According to DD-PBE0 on HSE06 geometries, the F$_\text{O}$-Y$_\text{Ti}$ complex in anatase TiO$_2$ (space group I4$_1$/amd, tetragonal) (charge +1, spin 1/2, about C2v symmetry, nucleus: F with 2 Ti at 2.16 to 2.18 Å and 1 Y at 2.22 Å, part of the defect, 4.55 Å from the atom with the most spin) (remark: a lower, rearranged state exists) has an isotropic ¹⁹F hyperfine coupling a of -3.62 MHz, an axial ¹⁹F hyperfine coupling b (A∥ = a + 2b) of -0.10 MHz and a net spin on the atom (in its Voronoi cell) of -0.001 electrons.
At the HSE06 ΔSCF level, a Si atom (bonded to 3 O at 1.67 to 1.74 Å and 1 Hf at 2.82 Å; 1.3 Å from the defect's centre; 0.7 Å into the amorphous SiO2 from the interface) at an O vacancy (charge 0; 0.6 Å into the amorphous SiO2 from the interface) in a stack of interface model of monoclinic HfO$_2$(001) on a-SiO$_2$ (remark: atoms' shifts narrowly missed their lab check; one small model of the interface; the frozen core made Si's shifts 12% too large in test molecules) shows a core-level Si 2p binding-energy shift (relative to the mean line inside the amorphous SiO2 without the defect) of -2.23 eV.
According to B2GP-PLYP-D3(BJ)//ωB97X-D3(BJ), the gas-phase dissociative electron attachment e⁻ + SbCl3(NHMe2) → SbCl2(NHMe2) + Cl⁻ (remark: not checked against measurements) has a thermochemical threshold energy at 0 K of -0.04 eV.
At the PBEsol on HSE06 geometries level, the Ca$_\text{Hf}$-N$_\text{O}$ complex in monoclinic HfO$_2$ (space group P2$_1$/c, monoclinic) (charge 0, spin 1/2, on the O site with 3 Hf at a mean 2.08 Å, about C1 symmetry, nucleus: Ca with 6 O at 2.18 to 2.38 Å and 1 N at 2.43 Å, part of the defect, 2.43 Å from the atom with the most spin) (remark: the isotropic part lacks core polarization) shows an isotropic ⁴³Ca hyperfine coupling a of -0.92 MHz and an axial ⁴³Ca hyperfine coupling b (A∥ = a + 2b) of -1.61 MHz.
According to DLPNO-CCSD(T)/CBS//B3LYP-D4 plus ωB97M-V/SMD solvation, the splitting of the silicon model compound SiF$_3$-SiH(SiH$_3$)$_2$ at the Si-Si bond by the F⁻ anion in water (3 additional explicit water molecules, 1 M etchant, associative mechanism) (remark: this method missed its lab check) has a Gibbs energy barrier at 25 °C (largest rise from the reactants or any minimum reached first) of 61.1 kJ/mol and a log10 of the Eyring rate per bond in s⁻¹ (25 °C, 1 mol/L of etchant) of 2.1.
At the HSE06 level, polar Pca2₁ HfO$_2$ containing Pr on 18.8% of cation sites together with compensating O-site vacancies on 4.69% of O sites (unstressed, one Hf$_{26}$Pr$_6$O$_{61}$ special quasi-random structure, single-domain, long axis labelled 1, positive 3 along the polarization relative to the fluorite parent phase) (remark: not checked against measurements; the polar phase is strongly distorted) shows a piezoelectric constant d33 of -1.1 pm/V, a piezoelectric constant d31 of -3.2 pm/V, a piezoelectric constant d32 of -0.3 pm/V, a piezoelectric constant d15 of 0.4 pm/V, a piezoelectric constant d24 of 3.9 pm/V and a piezoelectric constant d33,f of a clamped film (along c) of -2.18 pm/V.
According to LAK on r²SCAN geometries, an O atom (bonded to 1 In, 1 Ga and 2 Zn at 1.83 to 2.36 Å) in amorphous In-Ga-Zn oxide (In:Ga:Zn = 1:3:6) (defect-free, quenched sample 7) (remark: such values missed their lab check; a learned potential made the glass) has a quadrupole coupling C_Q of ¹⁷O of -3.36 MHz.
At the r2SCAN level, an Al atom (bonded to 5 O at 1.79 to 2.01 Å and 1 Cl at 2.49 Å; bonded to the added Cl; 3.5 Å into the amorphous Al2O3 from the electrode's outer plane) at interstitial Cl (2.2 Å into the amorphous Al2O3 from the electrode's outer plane) in a stack of amorphous Al$_2$O$_3$ capacitor with Mo(110) electrodes and 6.2 excess O atoms per nm² (remark: one small model of the interface; the stack has a lower, rebuilt form; includes a wider rearrangement of the stack) shows a Bader charge of Al (ground state) of 2.59 e and a gain of electrons on the atom with a core hole (in the bands within about 1 eV of the Fermi level) of 0.05.
According to r²SCAN+rVV10 on r²SCAN geometries, an interstitial Co impurity in hydrogenated silicon carbonitride dielectric (amorphous SiCN:H, [H] = 21 at.%) (charge state +3, E$_F$ at midgap, averaged over the lowest-energy site of each cell) (remark: not checked against measurements; the glass is a bond-switching model; the guest binds to a flaw of the glass in some cells; the glass settled further in some cells) has a solution energy (against bulk Co) of 4.37 eV and a solution energy (against a free Co atom) of -0.52 eV.
According to r2SCAN, interstitial Zn in amorphous Ni$_{50}$Ta$_{50}$ (optimized from starting points in the largest free-volume pockets, avg. over sites) (remark: this method missed its lab check; a learned potential made the glass; single hops understate the barrier to diffusion) has a barrier of the easiest single hop of 1.21 eV.
According to RPBE//rev-vdW-DF2, the decomposition of surface-bound CH$_2$CNHCH$_2$ to surface-bound CH$_2$CNHCH and hydrogen adatom on Ni(111) (remark: not checked against measurements) has a reaction energy (each species adsorbed separately) of 0.01 eV.
At the r²SCAN molecular dynamics level, one impact of a neutral 25 eV Ar atom on (101) face of α-cristobalite SiO$_2$, hydroxylated with 4.9 single silanols per nm², then loaded with 4.9 HCl per nm² (incidence along the normal, b = 1.42 Å to Cl at height 2.3 Å above the top and b = 0.07 Å to H at height 0.8 Å above the top, aimed 0.1 Å from the highest Si atom, slab at 0 K, depths referenced to the host's highest atom, positive below, negative above) (remark: the total energy wasn't well conserved; one trajectory, not a mean) shows a kinetic energy of the slab (at 1.2 fs) of 0.00 eV, a kinetic energy of the slab (at 7.1 fs) of 0.00 eV, a kinetic energy of the slab (at 13 fs) of 0.01 eV, a kinetic energy of the slab (at 19 fs) of 0.29 eV, a kinetic energy of the slab (at 24 fs) of 1.87 eV and a kinetic energy of the slab (at 26.7 fs) of 3.48 eV.
At the LAK with a full core hole on r²SCAN geometries level, an O atom (neighbours Ga at 1.83 Å (which has 4 O), In at 2.09 Å (5 O), In at 2.19 Å (5 O)) in amorphous InGaZnO4 of low density (5.53 g/cm³) (defect-free, quenched sample 5, 1 eV broadening, energy scale calibrated to ZnO's measured peak) (remark: such values missed their lab check; a learned potential made the glass) shows an onset of the O K-edge absorption (where the cross-section reaches 0.25 Mb) of 531.66 eV, a centroid of the O K-edge absorption (over 528 to 548 eV) of 538.40 eV, a peak energy of the O K-edge absorption (1st of 3 peaks) of 533.4 eV, a peak energy of the O K-edge absorption (2nd of 3 peaks) of 537.2 eV and a peak energy of the O K-edge absorption (3rd of 3 peaks) of 545.2 eV.
According to r²SCAN on HSE06 geometries, the O$_\text{P}$-V$_\text{Ga}$ complex in zinc-blende GaP (charge -1, spin 1/2, about C1 symmetry, nucleus: P with 4 Ga at 2.36 to 2.41 Å, 3.97 Å from the atom with the most spin) (remark: the isotropic part lacks core polarization) has an isotropic ³¹P hyperfine coupling a of 44.9 MHz and an axial ³¹P hyperfine coupling b (A∥ = a + 2b) of 16.0 MHz.
According to r²SCAN on HSE06 geometries, the Cl$_\text{C}$-Ga$_\text{Si}$ complex in 4H-SiC (space group P6$_3$mc, hexagonal) (4H polytype, charge -1, spin 1/2, on the hexagonal site of C and the hexagonal site of Si, about C1 symmetry, nucleus: C with 4 Si at 1.84 to 1.89 Å, 1.84 Å from the atom with the most spin) has a net spin on the atom (in its Voronoi cell) of 0.034 electrons.
At the r²SCAN on HSE06 geometries level, the Al$_\text{C}$-V$_\text{C}$ complex in C (space group Fd-3m, cubic) (charge -2, spin 1/2, about C2h symmetry, nucleus: C with 3 C at 1.50 to 1.52 Å and 1 Al at 2.02 Å, with the most spin, mean of 4 alike) shows a net spin on the atom (in its Voronoi cell) of 0.174 electrons.
At the r²SCAN+rVV10 level, a single W adatom at a densely packed step edge of Ta(110) (remark: this method missed its lab check on barriers; the program warned about an electronic state; the slab's magnetism may be an artefact) shows a hopping barrier on the upper terrace of 0.744 eV, a barrier for descending the step by a hop, from its upper edge of 2.467 eV and a barrier for descending the step by exchange, from its upper edge of 0.238 eV.
At the DD-PBE0 on HSE06 geometries level, the Sb$_\text{Si}$-Te$_\text{Si}$ complex in diamond cubic Si (space group Fd-3m, cubic) (charge 0, spin 1/2, about C3v symmetry, nucleus: Si with 4 Si at 2.34 to 2.36 Å, 5.75 Å from the atom with the most spin, mean of 3 alike) (remark: the cell is far too small for this state) shows a net spin on the atom (in its Voronoi cell) of 0.005 electrons.
At the HSE06 (partly with r²SCAN force constants) + T-matrix and Boltzmann transport level, Ni on Al's site in wurtzite AlN (space group P63mc) (charge -1, 2 unpaired electrons, no free-carrier scattering, averaged over directions) (remark: the same calculation in r2SCAN missed its lab check on dopants that give free carriers; the defect's scattering is probably a little low; leaves out scattering by the defect's spin or reorientation; from a small supercell, whose images affect the defect strongly; the force constants are rough) shows a threshold defect concentration (lowering the lattice thermal conductivity at 300 K by 10%) of 2.3e+18 cm⁻³ and a threshold defect concentration (lowering the lattice thermal conductivity at 300 K by 50%) of 4.3e+19 cm⁻³.
At the binary-encounter-Bethe (BEB) theory on G0W0 levels//ωB97X-D3(BJ) level, gaseous MoEt (name: ethylmolybdenum) (remark: not checked against measurements) shows a peak total electron-impact ionization cross section of 14.1 Å² and an electron energy at the peak of the ionization cross section of 63 eV.
At the rev-vdW-DF2//r²SCAN+rVV10 level, the reaction WF6 → WF5* + F* (dissociative adsorption) on bare Pd(111) (1.05 nm² cell) (remark: r2SCAN+rVV10 missed its lab check on barriers; its electronic state is in doubt) shows an activation barrier (from the adsorbed state) of 1.35 eV, a transition-state energy (relative to the separated reactants) of 1.05 eV, a reverse barrier of 0.32 eV and an overall barrier (largest rise from any state to a later one) of 1.35 eV.
At the r2SCAN level, a C$_\text{i}$ center in V$_2$N (vanadium nitride) (space group P-31m, trigonal) (preferred site, C with 6 V and 1 N as neighbors, host N displaced from regular lattice positions) shows a shortest C-V distance of 1.96 Å, a shortest C-N distance of 2.53 Å, a distance of C from the nearest ideal V site (an occupied one) of 1.88 Å and a distance of C from the nearest vacated N site of 2.1 Å.
At the PBEsol level, Mo-site Pt at an edge dislocation with b ∥ ⟨100⟩ in Mo (space group Im-3m, cubic) (b = ⟨100⟩, ξ ∥ ⟨011⟩, (011) glide plane, defect repeated periodically every 8.9 Å along the line) shows a distance from Pt to its nearest atom (in the bulk) of 2.76 Å and a Löwdin charge of Pt (in the bulk) of 0.33 e.
At the LAK with a full core hole on r²SCAN geometries level, an O atom (neighbours Ga at 2.01 Å (which has 6 O), In at 2.14 Å (5 O), In at 2.19 Å (6 O)) in amorphous indium gallium zinc oxide with an atomic ratio of In:Ga:Zn = 4:1:1 (defect-free, quenched sample 5, rearranged to a lower-energy structure, broadened by 1 eV, energy axis aligned to the experimental ZnO peak) (remark: such values missed their lab check; a learned potential made the glass) shows a peak energy of the O K-edge absorption (5th of 5 peaks) of 546.2 eV.